Simulation summary

Q: What does harmonic transition-state theory on r2SCAN+rVV10//rev-vdW-DF2 give for the reaction Al(CH3)2Cl* → Al(CH3)Cl* + CH3* on Al/Ni-terminated NiAl(110) precovered with 2.4 dmap per nm² (1.64 nm² cell, dmap: 1-dimethylamino-2-propoxide) (remark: the same calculation in rev-vdW-DF2 missed its lab check on clean surfaces' barriers; the layer has a lower arrangement that the search missed; the barrier may be too high, as the path starts above the reactants' lowest state; the layer rearranges into a higher form than its reference, and a lower one may exist; any barrier to entering the layer is left out; may be too fast, as any rise to the separated fragments isn't counted)?
A: The log10 of the probability of reaction per impinging gas molecule at 300 °C, provided the layer does not block it is -1.7.

Task: estimate the harmonic transition-state theory on optB88-vdW//rev-vdW-DF2 result for the surface reaction MoO<sub>2</sub>F<sub>2</sub>_ads → MoO<sub>2</sub>F_ads + F_ads on Mo(110) with 10.7 × 10¹⁴ cm⁻² of preadsorbed O (simulation cell of 1.12 nm² in the surface plane) (remark: the same calculation in rev-vdW-DF2 missed its lab check on clean surfaces' barriers; the layer has a lower arrangement that the search missed; the layer rearranges into a higher form than its reference, and a lower one may exist).
Answer: log10 of the probability of reaction per impinging gas molecule at 300 °C, provided the layer does not block it 0.0

Task: estimate the harmonic transition-state theory on rev-vdW-DF2 result for the reaction O2* → 2 O* on Ru(10-15) precovered with 2.2 tmm per nm² (1.35 nm² cell, tmm: trimethylenemethane) (remark: this method missed its lab check on clean surfaces' barriers; counts from the reactant's rearranged layer; the search may have missed a lower arrangement of the layer; any barrier to entering the layer is left out; no saddle was found on the path).
Answer: log10 of the probability of reaction per impinging gas molecule at 300 °C, provided the layer does not block it 0.0

Q: What does harmonic transition-state theory on r2SCAN+rVV10//rev-vdW-DF2 give for the splitting of surface-bound SiH<sub>3</sub>N(CH<sub>3</sub>)<sub>2</sub> into adsorbed SiH<sub>2</sub>N(CH<sub>3</sub>)<sub>2</sub> and one hydrogen adatom on the silicon-terminated (10-12) face of NbSi<sub>2</sub> precovered with 5.2 iodine atoms per square nanometer (simulation cell of 1.53 nm² in the surface plane) (remark: the same calculation in rev-vdW-DF2 missed its lab check on clean surfaces' barriers; the surface itself rearranges; the layer rearranges into a higher form than its reference, and a lower one may exist; any barrier to entering the layer is left out; no saddle, as the path falls straight to the products; may be too fast, as any rise to the separated fragments isn't counted)?
A: The log10 of the probability of reaction per impinging gas molecule at 300 °C, provided the layer does not block it is -0.4.

Q: What does harmonic transition-state theory on r2SCAN+rVV10//rev-vdW-DF2 give for MoF<sub>6</sub>(ads) → MoF<sub>5</sub>(ads) + F(ads) on MoSi<sub>2</sub>(112) (tetragonal, Si termination, Mo precoverage 19.4 nm⁻²) (simulation cell of 1.24 nm² in the surface plane) (remark: the same calculation in rev-vdW-DF2 missed its lab check on clean surfaces' barriers; may be too fast, as any rise to the separated fragments isn't counted; further bonds break past the saddle)?
A: The log10 of the reactive sticking coefficient at 300 °C is 0.0.

Task: estimate the harmonic transition-state theory on optB88-vdW//rev-vdW-DF2 result for HCOOH* → HCO* + OH* over Ir(211) precovered with acetylacetonate at 1.6 nm⁻² (1.82 nm² cell, acac: acetylacetonate) (remark: the same calculation in rev-vdW-DF2 missed its lab check on clean surfaces' barriers; the layer has a lower arrangement that the search missed; counts from the reactant's rearranged layer; the top may be too high, as its layer is in a higher form than the reactant's; the search may have missed a lower arrangement of the layer; any barrier to entering the layer is left out).
Answer: log10 of the probability of reaction per impinging gas molecule at 300 °C, provided the layer does not block it -1.5

Q: What does harmonic transition-state theory on optB88-vdW//rev-vdW-DF2 give for F–H bond cleavage in HF* on Si-terminated tetragonal WSi<sub>2</sub>(112) precovered to 16.9 F per nm² (simulation cell of 1.24 nm² in the surface plane) (remark: the same calculation in rev-vdW-DF2 missed its lab check on clean surfaces' barriers; the layer has a lower arrangement that the search missed; the surface itself rearranges; may include a further rebuilding of the surface)?
A: The log10 of the probability of reaction per impinging gas molecule at 300 °C, provided the layer does not block it is -8.7.

Task: estimate the harmonic transition-state theory on RPBE//rev-vdW-DF2 result for the reaction Ni(iPr-dad)2* → Ni(CH3CH(CH3)NCHCHNC(CH3)CH3)(iPr-dad)* + H* on Ni/Si-terminated NiSi(111) precovered with 3.9 CH3 per nm² (1.54 nm² cell, iPr-dad: 1,4-diisopropyl-1,4-diazabutadiene) (remark: any barrier to entering the layer is left out; may be too fast, as any rise to the separated fragments isn't counted).
Answer: log10 of the probability of reaction per impinging gas molecule at 300 °C, provided the layer does not block it -25.0

Task: estimate the harmonic transition-state theory on r2SCAN+rVV10//rev-vdW-DF2 result for the reaction N2H4* → 2 NH2* on Rh(111) precovered with 1.9 (MeCp) per nm² (simulation cell of 1.57 nm² in the surface plane) (remark: the same calculation in rev-vdW-DF2 missed its lab check on clean surfaces' barriers; any barrier to entering the layer is left out; the slab's lower magnetic state isn't used).
Answer: log10 of the probability of reaction per impinging gas molecule at 300 °C, provided the layer does not block it 0.0

Task: estimate the harmonic transition-state theory on RPBE//rev-vdW-DF2 result for Ru(CO)<sub>4</sub>(ads) → Ru(CO)<sub>3</sub>(ads) + CO(ads) on RuAl(100) (Al termination, H precoverage 13.0 nm⁻²) (simulation cell of 1.07 nm² in the surface plane) (remark: the saddle has no imaginary mode on a rigid slab; the layer rearranges into a higher form than its reference, and a lower one may exist; may be too fast, as any rise to the separated fragments isn't counted).
Answer: log10 of the probability of reaction per impinging gas molecule at 300 °C, provided the layer does not block it 0.0

Task: estimate the harmonic transition-state theory on RPBE//rev-vdW-DF2 result for the splitting of surface-bound SiH<sub>3</sub>N(CH<sub>3</sub>)<sub>2</sub> into adsorbed SiH<sub>2</sub>N(CH<sub>3</sub>)<sub>2</sub> and one hydrogen adatom on the silicon-terminated (10-12) face of TaSi<sub>2</sub> precovered with 6.5 iodine atoms per square nanometer (simulation cell of 1.53 nm² in the surface plane) (remark: the surface itself rearranges; the search may have missed a lower arrangement of the layer; may be too fast, as any rise to the separated fragments isn't counted).
Answer: log10 of the probability of reaction per impinging gas molecule at 300 °C, provided the layer does not block it -36.1

Task: estimate the harmonic transition-state theory on rev-vdW-DF2 result for the reaction SiH3N(CH3)2* → N(CH3)2* + SiH3* on Ni-terminated δ-Ni2Si(100) (axes b < a < c) precovered with 2.9 CH2CHCH2 per nm² (1.05 nm² cell) (remark: this method missed its lab check on clean surfaces' barriers; the barrier may be too high, as the path starts above the reactants' lowest state; the layer rearranges into a higher form than its reference, and a lower one may exist; may be too fast, as any rise to the separated fragments isn't counted).
Answer: log10 of the probability of reaction per impinging gas molecule at 300 °C, provided the layer does not block it -3.3

Task: estimate the harmonic transition-state theory on RPBE//rev-vdW-DF2 result for the reaction SiH3N(CH3)2* → N(CH3)2* + SiH3* on Si-terminated PtSi(011) (axes b < a < c) precovered with 3.8 PF3 per nm² (simulation cell of 1.58 nm² in the surface plane) (remark: the barrier may be far too high, as the path may not begin at the reactant's lowest pose; counts from the reactant's rearranged layer; the top may be too high, as its layer is in a higher form than the reactant's; any barrier to entering the layer is left out; may be too fast, as any rise to the separated fragments isn't counted).
Answer: log10 of the probability of reaction per impinging gas molecule at 300 °C, provided the layer does not block it -18.0

Task: estimate the harmonic transition-state theory on RPBE//rev-vdW-DF2 result for SiH<sub>2</sub>I<sub>2</sub>(ad) → SiHI<sub>2</sub>(ad) + H(ad) on Co/Si-terminated CoSi(100) precovered with 20.5 × 10¹⁴ Co atoms/cm² (simulation cell of 1.17 nm² in the surface plane) (remark: the saddle is mainly another motion than the bond's breaking; further bonds break past the saddle).
Answer: log10 of the reactive sticking coefficient at 300 °C -4.7